Computed values

| Formula | Case | Functional | Isotropic component of the boron-11 hyperfine interaction [MHz] | Dipolar hyperfine coupling T of ¹¹B (A∥ = a_iso + 2T) [MHz] | ¹¹B quadrupolar coupling constant C_Q [MHz] | net unpaired spin inside the atomic Voronoi polyhedron [electrons] |
|---|---|---|---|---|---|---|
| zinc blende boron nitride | Si_B–V_N complex, charge 0, spin 1, about C3v symmetry, nucleus: B with 4 N at 1.56 to 1.58 Å, 4.66 Å from the atom with the most spin, mean of 3 alike | PBEsol on HSE06 geometries | 3.00 | 0.54 | 0.14 | 0.006 |